## Zn2SnMgO4 (space group Pm, monoclinic)
MACE-MPA-0 (machine-learned potential) results
incompressibility: 75 GPa

## FeTiBi2O6 (space group Amm2, orthorhombic)
r²SCAN results
cell length a: 7.244 angstrom
length of lattice vector b: 6.203 angstrom
c lattice constant: 6.378 angstrom
mass density: 7.158 g cm⁻³
mean NN distance: 1.927 angstrom

## SnCs2I6 double perovskite, -3% isotropic strain within the (001) plane
HSE06+D3(BJ) results
calculated E_g (direct): 0.437 eV

## bcc Fe (space group Im-3m, cubic)
LDA results
magnetic moment per atom: 2.14 Bohr magnetons per atom
measured: saturation moment per atom 2.22 μB (from saturation magnetisation)

## GeSe (space group F-43m)
PBE results
remark: doubtful: it includes the strain energy of another functional's geometry
E − E_rocksalt: 239.3 meV atom⁻¹

## ordered In0.5Ga0.5Se, ultrathin sheet
GLLB-SC results
effective mass of electrons: 0.20 m0

## Ca3VO4F (space group I4/mcm)
PBE+U results
E_f: -3.14 eV per atom

## TlAuCs2I6 (space group P4/mmm, tetragonal)
PBEsol results
remark: doubtful: it includes the strain energy of another functional's geometry
E_f: -0.95 eV per atom